DFT results

## low-density non-crystalline InGaZnO4 (mass density 5.53 g/cm³), Ga atom (neighbours O at 1.81, 1.84, 1.86 and 1.87 Å; nearest metal Zn at 2.88 Å), non-defective cell, melt-quench realization 4
r2SCAN results
remark: not checked against measurements; a learned potential made the glass
Ga 1s binding energy shift in the initial-state approximation, relative to the Ga mean in the pristine film: -0.34 eV